Q: What does OrbMol (a learned potential, on PBE0 structures) give for the H₂(H₃SiO)Si–OH molecular system?
A: The silicon–oxygen bond energy is 5.619 eV and the reaction energy with a CF radical is -2.203 eV.

Task: estimate the a tunnelling model on r²SCAN (VASP, relaxed) result for B for Si in plane 2 (site 4, with 2 Ti and 3 Si as neighbours) at a contact of amorphous Ti0.50(Si,Ge)0.50 on Si0.5Ge0.5, sample 13.
Answer: log₁₀[ρc/(Ω cm²)] -9.07

Q: What does kinetic Monte Carlo on PET-MAD (a learned potential) give for oxygen on the Ir(111)-supported Pt monolayer following 300 L O₂ exposure at 250 K?
A: The O_ads coverage is 0.51 ML.

Q: What does r²SCAN (our DFT code, free layers: 2, k points: 12, layers: 4) give for oxygen adsorbed on Fe(110) strained by -4.5%?
A: The O chemisorption energy at 1/4 ML is -3.56 eV, the adsorption energy of oxygen on increasing the coverage from 1/4 to 1/2 ML is -1.97 eV, the incremental adsorption energy of O from 1/2 to 1 ML coverage is -1.20 eV and the ΔΦ at 1/4 ML is 0.07 eV.

Task: estimate the PET-MAD (a learned potential) result for O hopping along Sn(for Si⁰)-Si²⁺-CH2(for O) at a Si(111)/SiO2 interface, model C (entry 45: Si-Si 2.42 Å, Si-O-Si 139°).
Answer: reaction energy of the hop 1.45 eV and hopping barrier 3.68 eV

Task: estimate the PET-MAD (a learned potential) result for Si hopping along O-Si⁴⁺-O at a Si(111)/SiO2 interface, model A (around 4: Si-O-Si 124° and 127°) at -5.0% strain.
Answer: E_form vs. the atom in crystalline Si 4.39 eV and reaction energy of the hop 0.306 eV

Task: estimate the a tunnelling model on r²SCAN (VASP, relaxed) result for S for Ge in the film (site 8, with 4 Ti and 2 Ge as neighbours) at a contact of amorphous Ti0.50(Si,Ge)0.50 on Si0.5Ge0.5, wide sample 3.
Answer: log₁₀[ρc/(Ω cm²)] -8.98

Q: What does r²SCAN (VASP, relaxed) give for Se for Si in plane 1 (site 1, with 1 Ti, 3 Ge and 1 Si as neighbours) at a contact of amorphous Ti0.50(Si,Ge)0.50 on Si0.5Ge0.5, sample 21?
A: The segregation energy ΔE_seg vs. bulk is -1.91 eV, the ΦBn shift is -0.296 eV and the volume change on adding the dopant is 10.6 Å^3.

Task: estimate the PET-MAD (a learned potential) result for arsenic migration along the Si⁰–Si³⁺–O pathway in model A of the interface between (111) silicon and SiO₂ (entry 13, with Si–Si bond length 2.34 Å and Si–O–Si bond angle 133°) under an applied strain of -7.0%.
Answer: E_form vs. the atom in crystalline Si 2.88 eV and reaction energy of the hop 2.56 eV

Task: estimate the PET-MAD (a learned potential) result for O2 on a monolayer of Rh on Ir(111) at -3% strain, with oxygen at 3/8 ML, beside the pair.
Answer: energy barrier for O₂ dissociation 0.00 eV and reaction energy for dissociative O₂ adsorption -3.55 eV

Q: What does r²SCAN (our DFT code) give for oxygen on the (111) face of iridium?
A: The O chemisorption energy at 1/4 ML is -1.65 eV, the adsorption energy of oxygen on increasing the coverage from 1/4 to 1/2 ML is -1.45 eV, the incremental adsorption energy of O from 1/2 to 1 ML coverage is -0.532 eV, the ΔΦ at 1/4 ML is 0.50 eV and the O–surface stretching frequency at 1/4 ML is 473 cm⁻¹.

Q: What does r²SCAN (our DFT code, relaxing) give for a Σ3 coincidence site lattice (CSL) boundary on the (111) plane of Cu?
A: The grain boundary formation energy is 0.0174 J/m2, the grain boundary expansion is 0.0204 Å and the specific resistance is 0.02545 fΩ m².

Task: estimate the PET-MAD (a learned potential, grain ang: 18, relaxed ang: 12) result for a Σ17(410) grain boundary in Cu with S at interstitial site 1.
Answer: energy of segregation per defect -0.578 eV, grain boundary formation energy 0.61 J/m2 and grain boundary expansion 0.807 Å

Task: estimate the kinetic Monte Carlo on BEEF-vdW (Quantum ESPRESSO) result for chemisorbed oxygen on Nb(110) dosed at 400 K with 30 L of O₂.
Answer: O_ads coverage 0.98 ML

Q: What does PET-MAD (a learned potential) give for the O–Si⁴⁺–P migration path for lithium in a-SiO₂ (P in place of one O, sample E, site 25, θ(Si–O–Si) = 120° and 124°)?
A: The reaction energy of the hop is -0.299 eV and the hopping barrier is 0.13 eV.

Q: What does HSE06 + SOC give for B for Si in plane 4 (site 1, with 4 Si as neighbours) at a contact of amorphous Ti0.50Si0.50 on Si, sample 23?
A: The segregation energy ΔE_seg vs. bulk is -0.691 eV and the ΦBn shift is 0.744 eV.